Computed values

When RbAmO3 (Pm-3m) is calculated with r2SCAN shifted to the HSE06 gap, the static index of refraction (electronic only) is 2.41, the high-frequency dielectric constant ε$_∞$ is 5.82, the n at 589 nm is 2.66, the E$_{onset}$ (direct absorption, α = 1/μm) is 2.51 eV, the theoretical energy difference ΔE (absorption onset minus band gap) is 0.11 eV and the E$_{onset}$ (direct absorption, α = 10/μm) is 2.66 eV. We ran r2SCAN shifted to the HSE06 gap on Bi3 O7 Os1 (P2$_1$) and found that its static index of refraction (electronic only) is 2.81, its high-frequency dielectric constant ε$_∞$ is 7.90, its n at 589 nm is 4.09, its birefringence Δn at long wavelengths is 0.267, its birefringence (λ = 589 nm) is 1.532 and its E$_{onset}$ (direct absorption, α = 1/μm) is 1.91 eV. When Ag1 B1 O14 S4 (P2$_1$/c) is calculated with r2SCAN shifted to the HSE06 gap, the static index of refraction (electronic only) is 1.56, the high-frequency dielectric constant ε$_∞$ is 2.42, the n at 589 nm is 1.57, the birefringence Δn at long wavelengths is 0.020, the birefringence (λ = 589 nm) is 0.021 and the Abbe number V$_d$ is 73. We ran r2SCAN+rVV10 shifted to the HSE06 gap on Ag2 S6 Sr2 U1 (C2/m) and found that its static index of refraction (electronic only) is 2.48, its high-frequency dielectric constant ε$_∞$ is 6.17, its n at 589 nm is 3.11, its birefringence Δn at long wavelengths is 0.256, its birefringence (λ = 589 nm) is 0.772 and its E$_{onset}$ (direct absorption, α = 1/μm) is 1.74 eV.